antifluorite Li2S [Fm-3m]
functional: HSE06
calculated band gap Eg: 4.33 eV

alpha-Ti(10-11) surface [P6_3/mmc]
functional: r2SCAN
E_surf: 2.12 J m-2
measured: Ti (P63/mmc): mean surface energy = 1.7 J/m²

Sr3Rh3Zn [Cmcm]
functional: r2SCAN+rVV10
atomic volume: 23.2 Å3/atom

ScVRu2 [P4/mmm], (001) surface
functional: r2SCAN
E_surf: 2.37 J m-2

MnAlO3 [P-1]
functional: r2SCAN+U
ΔEf: -2.66 eV atom⁻¹

NaNb3Bi2 [P4/mmm]
functional: r2SCAN
shear modulus: 20 GPa
modulus of elasticity: 54 GPa

TlBiO2 [C2/c]
functional: r2SCAN
shear modulus: 12 GPa
modulus of elasticity: 29 GPa

LiAl2TaW2N6 [Cmcm]
functional: DD-RSH-CAM with spin-orbit coupling
calculated smallest vertical gap relative to the band gap Eg, both from DD-RSH-CAM: 0.78 eV

α-B6O
functional: HSE06
calculated band gap Eg: 2.81 eV

Sn3Nb4O16 [Immm]
functional: HSE06
calculated direct gap Eg^dir: 4.52 eV
density: 5.79 g/cm³
ΔE vs. competing phases: 68 meV per atom

Ba3(O2)7 [C2/m]
functional: r2SCAN+rVV10
shear modulus: 10 GPa
modulus of elasticity: 26 GPa

TiMoB2 [Amm2]
functional: r2SCAN
ΔEf: -0.86 eV atom⁻¹